{"formula": "hexagonal Pd₂ZrSb", "sg": "#194", "xc": "BEEF-vdW", "DOS near E_F (about ±0.2 eV) [states/eV per atom]": 0.622}
{"formula": "Ag₂FeLa₅", "case": "slab cut parallel to the (010) plane, ca. 12 Å thick, in the ordered crystal's own setting", "xc": "vdW-DF3-opt1", "DOS near E_F (about ±0.2 eV) [states/eV per atom]": 0.985}
{"formula": "Ti5Ge", "sg": "Cmmm", "case": "(010) surface, 6.4 Å film", "xc": "LDA+SOC", "DOS near E_F (about ±0.2 eV) [states/eV per atom]": 1.942}
{"formula": "orthorhombic In₂AgAu₂", "sg": "#59", "case": "(010) surface plane, t_film = 9.3 Å", "xc": "r2SCAN", "remark": "doubtful", "DOS near E_F (about ±0.2 eV) [states/eV per atom]": 0.268}
{"formula": "Sc4PdZnGa2", "sg": "R-3m", "case": "(11-20) surface, 11.7 Å film", "xc": "LDA", "DOS near E_F (about ±0.2 eV) [states/eV per atom]": 0.763}
{"formula": "hexagonal InCa₃O", "sg": "#194", "case": "(11-20) surface plane, t_film = 13.7 Å", "xc": "HISS", "DOS near E_F (about ±0.2 eV) [states/eV per atom]": 0.491}
{"formula": "tetragonal Hf₅C₄N", "sg": "#87", "case": "(001) surface plane, t_film = 4.6 Å", "xc": "HSE06", "DOS near E_F (about ±0.2 eV) [states/eV per atom]": 0.185}
{"formula": "AlPdZr₂", "case": "slab cut parallel to the (110) plane, ≈11 Å thick, Al → Ga substitution at the outermost Al sites", "xc": "r2SCAN", "DOS near E_F (about ±0.2 eV) [states/eV per atom]": 0.730}
{"formula": "AlZn₂Y₂", "case": "slab cut parallel to the (100) plane, ~10 Å thick, indexed on the ordered crystal's axes, outermost Y replaced by La", "xc": "HSE06", "DOS near E_F (about ±0.2 eV) [states/eV per atom]": 0.800}
{"formula": "trigonal Ga₄NP₂As", "sg": "#156", "xc": "HLE17", "DOS near E_F (about ±0.2 eV) [states/eV per atom]": 0.052}
{"formula": "rhombohedral AuNiPd₂", "sg": "#166", "xc": "HSE06", "remark": "doubtful: the cells may be in different spin or electronic states, so their differences needn't come from the stated change", "DOS near E_F (about ±0.2 eV) [states/eV per atom]": 0.273, "spin polarization near the Fermi level [%]": -18.56, "largest local spin magnetic moment μ_spin [μ_B]": 1.397}
{"formula": "tetragonal YLa₄Se₅", "sg": "#87", "case": "(001) surface plane, t_film = 9.0 Å", "xc": "r²SCAN+SOC", "remark": "doubtful", "DOS near E_F (about ±0.2 eV) [states/eV per atom]": 0.493}
{"formula": "HfFeRhAl", "sg": "F-43m", "case": "(110) surface, 6.5 Å film", "xc": "r2SCAN", "DOS near E_F (about ±0.2 eV) [states/eV per atom]": 0.562, "spin polarization near the Fermi level [%]": -9.17, "largest local spin magnetic moment μ_spin [μ_B]": 2.335}
{"formula": "hexagonal InSc₄C₂S", "sg": "#187", "case": "(11-20) surface plane, t_film = 8.4 Å", "xc": "LDA", "remark": "doubtful", "DOS near E_F (about ±0.2 eV) [states/eV per atom]": 0.417}
{"formula": "TaNb2W8", "sg": "C2/m", "case": "(100) surface, 7.8 Å film", "xc": "r²SCAN+rVV10", "DOS near E_F (about ±0.2 eV) [states/eV per atom]": 0.881}
{"formula": "La2Zn2In", "sg": "P4/mbm", "case": "(100) surface, 14.4 Å film", "xc": "r2SCAN", "DOS near E_F (about ±0.2 eV) [states/eV per atom]": 0.807}
{"formula": "tetragonal FeBaP", "sg": "#129", "xc": "r²SCAN+SOC", "DOS near E_F (about ±0.2 eV) [states/eV per atom]": 0.715}
{"formula": "tetragonal Mo₃Ti₅", "sg": "#123", "xc": "HSE06", "DOS near E_F (about ±0.2 eV) [states/eV per atom]": 1.073}
{"formula": "hexagonal Al₃AgLa₃Ge₂", "sg": "#189", "case": "(10-10) surface plane, t_film = 6.3 Å", "xc": "HSE06", "DOS near E_F (about ±0.2 eV) [states/eV per atom]": 0.259}
{"formula": "rhombohedral Fe₄Mn", "sg": "#166", "xc": "WC", "DOS near E_F (about ±0.2 eV) [states/eV per atom]": 1.026, "spin polarization near the Fermi level [%]": 50.35, "largest local spin magnetic moment μ_spin [μ_B]": 2.092}
{"formula": "tetragonal Ni₂PtFe", "sg": "#119", "xc": "r2SCAN", "DOS near E_F (about ±0.2 eV) [states/eV per atom]": 0.850, "average Fermi velocity [10⁵ m/s]": 2.841, "spin polarization near the Fermi level [%]": -66.45, "largest local spin magnetic moment μ_spin [μ_B]": 3.276}
{"formula": "tetragonal MnHf₄", "sg": "#87", "case": "(110) surface plane, t_film = 10.9 Å", "xc": "r²SCAN+rVV10", "DOS near E_F (about ±0.2 eV) [states/eV per atom]": 1.135}
{"formula": "Ti2V2CN3", "sg": "R-3m", "case": "(11-20) surface, 4.4 Å film", "xc": "HSE06", "DOS near E_F (about ±0.2 eV) [states/eV per atom]": 0.310}
{"formula": "PdNb₈", "case": "slab cut parallel to the (001) plane, around 14 Å thick, {110} surface in the parent cubic setting, substitutional Ta on the outermost Nb sites", "xc": "HSE06", "DOS near E_F (about ±0.2 eV) [states/eV per atom]": 0.803}